DFT results

crystal & space group & system & functional & remark & result \\
\hline
HfZr3Zn2In5 & Pm & - & PET-OMat-S (machine-learned potential) & - & speed of sound (shear waves, polycrystal) 2.426 km/s; Debye temperature (elastic) 290.5 K \\
Ti2Si (10-10) surface & P-62m, #189 & 17.7 Å thick & GGA-PBEsol & - & DOS near E_F (about ±0.2 eV) 0.843 states/eV per atom \\
ScPdZn4 & F-43m, #216 & neutral antisite Pd on the Sc sublattice (Pd(Sc)), 24-atom supercell & r2SCAN meta-GGA & - & average outward breathing displacement of the defect's nearest neighbours -0.016 Å; largest displacement magnitude among host-lattice atoms 0.133 Å \\
Fe4CoPt2Ni (110) surface & P4mm, #99 & 5.7 Å thick & HSE06 hybrid DFT & doubtful & spin polarization near E_F -7.53 % \\